* ordered Sn0.1Si0.9 [I-4], neutral point defect Si_i, Sn-rich case, periodic cell with 30 atoms: MACE-MPA-0 (machine-learned potential) E_form 2.50 eV
* chalcopyrite CuGaSe2, point defect Cd_Cu, 25% Cd doping: DFT-HSE06 calculated largest Eg near the Fermi energy 0.946 eV, calculated highest occupied to lowest unoccupied eigenvalue gap 0.000 eV [observed: undoped CuGaSe2 (chalcopyrite, I-42d): band gap = 1.63 eV (298 K)]
* TaNbMoP3 [Cm], neutral point defect Mo_Ta, 36-atom host supercell, chemical potentials taken from the elemental phases: OFR2 (remark: doubtful: it includes the strain energy of another functional's geometry) E_form 0.64 eV
* L12 Ni3Fe [Pm-3m], Nb substituting for Fe, 1 in 8: DFT-r2SCAN substitution energy 0.05 eV
* ordered In0.5Ga0.5N [Cc], neutral point defect Cu_i, 32-atom host supercell, chemical potentials taken from the elemental phases: SevenNet-l3i5+D3(BJ) (machine-learned potential) E_form 3.24 eV
* Y2PdGe2 (100) [P4/mbm], 13.5 Å thick: BLYP work function 3.00 eV
* MnNiS4 [C2/m]: DFT (LDA) density of states within about 0.2 eV of the Fermi energy 0.503 states/eV per atom, DOS spin polarization near EF -16.59 %, max. atomic spin moment ms 2.474 μ_B
* Zn4S2SeTe [Pmm2]: DFT-HSE06 calculated largest Eg near the Fermi energy 1.974 eV, calculated highest occupied to lowest unoccupied eigenvalue gap 1.974 eV
* Y3As2Bi [P-3m1], (10-10) surface, 3.6 Å film: r2SCAN+SOC CBM depth below vacuum 3.82 eV
* α-Zn3V2O8: vdW-DF-cx (remark: doubtful: it includes the strain energy of another functional's geometry) E_f -2.25 eV atom⁻¹
* Nb4VC5, (110)-oriented film, ~9 Å thick ({321} of the parent cubic lattice), outermost Nb replaced by Ta: DFT-PBEsol density of states within about 0.2 eV of the Fermi energy 0.496 states/eV per atom
* ordered W0.5Mo0.5Te2, point defect Ta_W in a sheet, on 1 of 6 sublattice sites: DFT (LDA) (remark: doubtful: it includes the strain energy of another functional's geometry) substitution energy -0.60 eV
* Ba4SiCl4 (001) [C2/m], 9.7 Å thick: r2SCAN+D3(BJ)-ATM CBM depth below vacuum 2.11 eV
* Nb2W4Mo3 (10-10) [P-3m1], 7.8 Å thick: DFT-PBEsol calculated bandgap 0.00 eV
* In2Ga5P4As3 [Cm], neutral point defect Vac_In (site 1 of 2), 28-atom host supercell, chemical potentials taken from the elemental phases: DFT-PBEsol E_form 3.38 eV
* PdNi3 [C2/m], (010) surface, 3.9 Å film: DFT-r2SCAN surface energy 2.14 J m⁻²
* IrRh2Al8 [P1]: mBEEF density of states within about 0.4 eV of the Fermi energy 0.323 states/eV per atom
* MnCoPtNi6 [Cm]: DFT-PBEsol net magnetic moment μ 0.98 Bohr magnetons per atom
* La4PbGeI4 [C2/m]: HSE06+D3 average bond length from Pb to its 6 closest atoms 3.199 Å, average bond length from Ge to its 6 closest atoms 3.108 Å
* TiV2C2 (010) [Immm], 6.0 Å thick: MACE-MPA-0 (machine-learned potential) surface energy 2.70 J m⁻²
* Ag2Cu3NiSn2 [Pmm2], neutral point defect Ni_Ag, 32-atom host supercell: r2SCAN+rVV10 density of states within about 0.4 eV of the Fermi energy 0.372 states/eV per atom
* Rh3Pt5 [I4/mmm], point defect Zn_Pt (next to 8 Pt and 4 Rh), 20% Zn doping: GAM density of states within about 0.4 eV of the Fermi energy 1.179 states/eV per atom
* BaIr2Ga9 [P6/mmm], point defect Pt_Ir, on 1 of 4 sublattice sites: DFT-r2SCAN substitution energy 0.33 eV
* AgHg2BSe4 [I-4], point defect Bi_Hg (site 1 of 2), on 1 of 8 sublattice sites: N12 (remark: doubtful: it includes the strain energy of another functional's geometry) substitution energy 0.55 eV
* Cs2PtP2 [C2/c], As substituting for P, 1 in 12: SOGGA11 (remark: doubtful: it includes the strain energy of another functional's geometry) substitution energy 0.09 eV
* Ta4NiPt3Si4 [P-43m]: DFT-PBEsol (remark: doubtful: the cell and its end members may not have kept one structure) formation energy referenced to the F-43m phases of TaPtSi and TaNiSi -19.23 meV per atom
* Pd5S2 [P-1], neutral point defect Vac_S, S-rich case, periodic cell with 28 atoms: r2SCAN+SOC (remark: doubtful: it includes the strain energy of another functional's geometry) E_form 1.64 eV
* Ga6Te3SeS2 [Cm]: PET-OMat-S+D3(BJ) (machine-learned potential) E_f -0.45 eV atom⁻¹
* Rb2TeBr4I2 [I4/m], (101) surface, 19.1 Å film: DFT-HSE06 CBM depth below vacuum 3.78 eV
* La3Al4 [Immm]: DFT-HSE06 density of states within about 0.4 eV of the Fermi energy 0.699 states/eV per atom, shear modulus (VRH average) 32.48 GPa, VRH Young's modulus 80.61 GPa, highest Γ-point phonon frequency of the simulation cell 374.7 cm-1, Poisson's ratio (Hill) 0.241, speed of sound (longitudinal, polycrystalline) 4.638 km s⁻¹
* SnHgSe2 [R3m]: SevenNet-l3i5+D3(BJ) (machine-learned potential) E_f -0.16 eV atom⁻¹
* La3CoBi [I4/mcm], point defect Sn_Bi, on 1 of 6 sublattice sites: TM (remark: doubtful: it includes the strain energy of another functional's geometry) substitution energy 0.16 eV